First-principles data

Calculations on ThGe [Fm-3m] with PBEsol, fully quasi-harmonic yield a mean linear thermal expansion coefficient at 300 K (full QHA, PBEsol) of 7.2 ppm/°C.